First-principles data

the nitrogen-on-oxygen substitutional defect in InGaZnO₄ (amorphous) (at an O site originally bonded to Ga at 1.89 Å, Zn at 2.02 Å, In at 2.18 Å, Fermi level at the conduction band minimum, against ½N2 and ½O2) was studied in r2SCAN (remark: a learned potential made the glass; not checked against measurements, and a related check on crystals missed; a single hole may be bound too weakly; one site in one model), where its formation energy (charge 0) equals 4.48 eV. Within RPBE//rev-vdW-DF2, CH₃C(N)NC(CH)O adsorbed on the Cu (111) facet (remark: the same calculation in rev-vdW-DF2 missed its lab check) is found to have a formation energy (against CH4(g), H2O(g), NH3(g) and H2(g)) of 9.17 eV. Within rev-vdW-DF2, CH₃C(CH₃)NCCH₂(ads) on NiSi(111) with Ni/Si termination (remark: this method missed its lab check) is found to have a formation energy (against CH4(g), NH3(g) and H2(g)) of 4.14 eV. the N-for-O substitution in amorphous In-Zn oxide with 1 In to every 3 Zn (mean over sites, Fermi level at the conduction band minimum, against ½N2 and ½O2) was studied in r2SCAN (remark: a learned potential made the glass; not checked against measurements, and a related check on crystals missed), where its formation energy (charge +1) equals 5.07 eV and its formation energy (charge -1) equals 4.18 eV. Within optB88-vdW//rev-vdW-DF2, CH3C(CH3)OH adsorbed on Rh(111) (remark: the same calculation in rev-vdW-DF2 missed its lab check) is found to have a formation energy (against CH4(g), H2O(g) and H2(g)) of 1.66 eV. near-interfacial V_O in an amorphous Al₂O₃/InGaZnO₄ bilayer, both layers amorphous (2.5 Å into the amorphous InGaZnO4 from interface 2, at a site bonded to 1 Ga + 2 In + 1 Zn, Fermi level at the VBM of amorphous InGaZnO4, against O2 molecules) was studied in HSE06 (remark: one site in one model; a nearby site is lower; a lower state of another sort isn't counted; not checked against measurements), where its formation energy (charge +1) equals 2.26 eV. Ru(PF₂) adsorbed on the Ru (0001) facet was studied in RPBE//rev-vdW-DF2 (remark: the same calculation in rev-vdW-DF2 missed its lab check), where its formation energy (against Ru(s), HF(g), PH3(g) and H2(g)) equals -0.71 eV. Within HSE06 (relaxed in HSE06), one extra H2O molecule (intact or dissociated into two OH groups) in amorphous In-Ga-Zn-O (In:Ga:Zn = 1:3:2) (at a site beside a void where it rests at charge 0 as two hydroxyls, with O bonded to Zn at 2.03 Å, Zn at 2.07 Å, In at 2.17 Å, and O bonded to Zn at 1.98 Å, Ga at 2.03 Å, Fermi level at the conduction band minimum, against water vapour) (remark: a learned potential made the glass; not checked against measurements, and a related check on crystals missed; without dispersion; one site in one model; includes a lasting rearrangement of the glass) is found to have a formation energy (charge 0) of -0.81 eV. SiHBr₂ bound to the silicon-terminated (101̄1) face of hexagonal-phase MoSi₂ was studied in RPBE//rev-vdW-DF2 (remark: the same calculation in rev-vdW-DF2 missed its lab check; the surface itself rearranges; some starts fell apart, so it may be short-lived), where its formation energy (against HBr(g), SiH4(g) and H2(g)) equals -1.31 eV. Within HISS, an interstitial O2 molecule in amorphous In-Ga-Zn oxide (In:Ga:Zn = 1:1:2) (at a site beside a void where it rests at charge 0 as a triplet O2 molecule, with O bonded to no metal, and O bonded to no metal, Fermi level at the conduction band minimum, against O2 gas) (remark: a learned potential made the glass; not checked against measurements, and a related check on crystals missed; without dispersion; one site in one model) is found to have a formation energy (charge 0) of 1.28 eV, a formation energy (charge -1) of 0.48 eV and a formation energy (charge -2) of -0.15 eV. Within optB88-vdW//rev-vdW-DF2, CH adsorbate on NbSi₂(101̄2), Si-terminated (remark: the same calculation in rev-vdW-DF2 missed its lab check) is found to have a formation energy (against CH4(g) and H2(g)) of 0.71 eV. Within HSE06, substitutional F at the O site in a-InGaZnO with In:Ga:Zn = 5:1:6 (mean over sites, Fermi level at the conduction band minimum, against ½F2 and ½O2) (remark: a learned potential made the glass; not checked against measurements; some sites trap no further electrons) is found to have a formation energy (charge +1) of -1.30 eV. interstitial F in amorphous In-Ga-Zn oxide (In:Ga:Zn = 1:4:1) (at a site where it rests at charge -1 as a fluoride ion, with F bonded to Ga at 1.90 Å, Zn at 2.01 Å, Fermi level at the conduction band minimum, against ½F2) was studied in HSE06 (remark: a learned potential made the glass; not checked against measurements; one site in one model), where its formation energy (charge -1) equals -3.28 eV. Within optB88-vdW//rev-vdW-DF2, WI adsorbed on the Si-terminated (112) surface of tetragonal WSi₂ (remark: the same calculation in rev-vdW-DF2 missed its lab check) is found to have a formation energy (against W(s), HI(g) and H2(g)) of -1.24 eV. (O₂)_i in amorphous In–Ga–Zn–O (In:Ga:Zn = 4:2:3) (at a site beside a void where it rests at charge 0 as a triplet O2 molecule, with O bonded to no metal, and O bonded to In at 2.59 Å, Fermi level at the conduction band minimum, against O2 gas) was studied in HISS (remark: a learned potential made the glass; not checked against measurements, and a related check on crystals missed; without dispersion; one site in one model), where its formation energy (charge 0) equals 1.01 eV and its formation energy (charge -2) equals -0.80 eV. Within HSE06 (relaxed in HSE06), F interstitial in 3:2:1 (In:Ga:Zn) amorphous In-Ga-Zn oxide (at a site where it rests at charge -1 as a fluoride ion, with F bonded to Ga at 2.00 Å, In at 2.30 Å, In at 2.51 Å, Fermi level at the conduction band minimum, against ½F2) (remark: a learned potential made the glass; not checked against measurements; one site in one model) is found to have a formation energy (charge -1) of -2.95 eV. atomic O adsorbed on Ir(111) precovered with 1.2 (MeCp) per nm² (1.61 nm² cell) was studied in r²SCAN+rVV10//rev-vdW-DF2 (remark: the same calculation in rev-vdW-DF2 missed its lab check on clean surfaces), where its formation energy (against H2O(g) and H2(g)) equals 0.41 eV. Within RPBE//rev-vdW-DF2, CH2CN adsorbed on Si-terminated NiSi2(111) (remark: the same calculation in rev-vdW-DF2 missed its lab check) is found to have a formation energy (against CH4(g), NH3(g) and H2(g)) of 3.69 eV. Within optB88-vdW//rev-vdW-DF2, star-C4 adsorbed on Al/Ir-terminated IrAl(110) (star-C4: three bare carbon atoms around a fourth) (remark: the same calculation in rev-vdW-DF2 missed its lab check) is found to have a formation energy (against CH4(g) and H2(g)) of 9.34 eV. Within rev-vdW-DF2, Ni(CO)3 adsorbed on Al/Ni-terminated NiAl(110) (remark: this method missed its lab check) is found to have a formation energy (against Ni(s), CH4(g), H2O(g) and H2(g)) of 4.53 eV. CH₃NCH adsorbate on TaSi₂(101̄2), Si-terminated was studied in RPBE//rev-vdW-DF2 (remark: the same calculation in rev-vdW-DF2 missed its lab check), where its formation energy (against CH4(g), NH3(g) and H2(g)) equals 2.81 eV. Within rev-vdW-DF2, surface-bound CHCHCHCCH on IrSi (011) in the b < a < c axis setting, Si-terminated (remark: this method missed its lab check) is found to have a formation energy (against CH4(g) and H2(g)) of 5.71 eV. Within rev-vdW-DF2, Mo((CH3)3CN)2(HN(CH3)2)N adsorbed on Mo/N-terminated β-Mo2N(001) (remark: this method missed its lab check; the program warned about an electronic state) is found to have a formation energy (against Mo(s), CH4(g), NH3(g) and H2(g)) of 4.60 eV. one added water molecule (whole or as two hydroxyls) in amorphous Ga-Zn oxide (Ga:Zn = 2:1) (at a site beside a void where it rests at charge 0 as two hydroxyls, with O bonded to Zn at 1.99 Å, Zn at 2.00 Å, Zn at 2.18 Å, and O bonded to Zn at 2.01 Å, Zn at 2.04 Å, Ga at 2.12 Å, Fermi level at the conduction band minimum, against water vapour) was studied in HSE06 (relaxed in HSE06) (remark: a learned potential made the glass; not checked against measurements, and a related check on crystals missed; without dispersion; one site in one model), where its formation energy (charge 0) equals -1.52 eV. substitutional N at the O site in a-InGaZnO with In:Ga:Zn = 1:1:4 (at an O site originally bonded to Zn at 1.99 Å, Zn at 2.03 Å, Zn at 2.04 Å, Zn at 2.09 Å, Fermi level at the conduction band minimum, against ½N2 and ½O2) was studied in HSE06 (remark: a learned potential made the glass; not checked against measurements, and a related check on crystals missed; a single hole may be bound too weakly; one site in one model), where its formation energy (charge 0) equals 4.66 eV. Within RPBE//rev-vdW-DF2, Ti(C2H4)F3 adsorbed on Al-terminated γ-TiAl(110) (remark: the same calculation in rev-vdW-DF2 missed its lab check) is found to have a formation energy (against Ti(s), CH4(g), HF(g) and H2(g)) of -3.09 eV. Within HSE06, interstitial H near the interface of Si2N2O on Si(001) (4.5 Å into the amorphous Si2N2O from interface 2, bonded to 1 N at charge +1, bonded to 2 Si at charge -1, Fermi level at the VBM of Si, against H2 molecules) (remark: one site in one model; not checked against measurements) is found to have a formation energy (charge 0) of 2.63 eV and a formation energy (charge -1) of 2.51 eV. one added water molecule (whole or as two hydroxyls) in amorphous In-Ga-Zn oxide (In:Ga:Zn = 2:1:2) (at a site beside a void where it rests at charge 0 as two hydroxyls, with O bonded to Zn at 1.90 Å, In at 2.18 Å, and O bonded to Zn at 2.06 Å, Zn at 2.16 Å, Zn at 2.22 Å, Fermi level at the conduction band minimum, against water vapour) was studied in HSE06 (relaxed in HSE06) (remark: a learned potential made the glass; not checked against measurements, and a related check on crystals missed; without dispersion; one site in one model; includes a lasting rearrangement of the glass), where its formation energy (charge 0) equals -0.50 eV. Within r²SCAN+rVV10//rev-vdW-DF2, SiCl₂SiCl₃ on the Si-terminated (111) surface of C54-phase TiSi₂ (remark: the same calculation in rev-vdW-DF2 missed its lab check) is found to have a formation energy (against HCl(g), SiH4(g) and H2(g)) of -5.20 eV. Within HISS, the molecular N₂ interstitial defect in amorphous InZnO (In/Zn = 5/1) (at a site beside a void where it rests at charge 0 as an N2 molecule, with N bonded to In at 2.53 Å, and N bonded to In at 2.57 Å, Fermi level at the conduction band minimum, against N2 gas) (remark: a learned potential made the glass; not checked against measurements; without dispersion; one site in one model; includes a lasting rearrangement of the glass) is found to have a formation energy (charge 0) of 1.26 eV. Within HSE06, the H interstitial near the interfaces of a Hf₀.₅Zr₀.₅O₂/SiO₂/Si(001) gate stack (1.4 Å into the amorphous Hf0.5Zr0.5O2 from interface 3, the second interface of SiO2 with Hf0.5Zr0.5O2, bonded to 1 O at charge +1, bonded to 1 Hf + 1 Zr at charge -1, Fermi level at the VBM of Si, against H2 molecules) (remark: one site in one model; not checked against measurements) is found to have a formation energy (charge +1) of -0.33 eV. the fluorine-on-oxygen substitutional defect in In₂O₃ (amorphous) (at an O site originally bonded to In at 2.13 Å, In at 2.14 Å, In at 2.31 Å, In at 2.34 Å, Fermi level at the conduction band minimum, against ½F2 and ½O2) was studied in HSE06 (remark: a learned potential made the glass; not checked against measurements; one site in one model), where its formation energy (charge +1) equals -1.19 eV.